First-principles data

We ran vdW-DF-C09 on HgZnS2 [P3m1] and found that its theoretical gap between the highest occupied and lowest unoccupied levels is 0.169 eV.

We ran BLYP on Pb substituting for In in In2AlGaAs3Sb [Pmm2] (1 in 8) and found that its theoretical gap between the highest occupied and lowest unoccupied levels is 0.000 eV.

When ordered Ge0.75Si0.25 [Cm, no. 8] is calculated with GFN1-xTB (tight binding), the theoretical gap between the highest occupied and lowest unoccupied levels is 0.156 eV.

We ran HSE06 hybrid DFT on P substituting for Si (next to 4 Si) in GeSi2 [P3m1] (1 in 16) and found that its theoretical gap between the highest occupied and lowest unoccupied levels is 0.000 eV.